First-principles data

Compound & System & Method & Remark & Solution energy (taking up rutile GeO2 and giving off rutile TiO2) [eV per Ge] & Magnitude of the doping-induced change in the vacuum-level step [eV] \\
\hline
freestanding anatase-phase (I41/amd) TiO$_2$ nanosheet with (101) faces and 6 cation layers & 2x1 cell, bare film, Ge-doped at 1 Ti sites, cell area 39 Å², dopants in the central layers & r2SCAN+rVV10 & not checked against measurements & 0.375 & 0.02 \\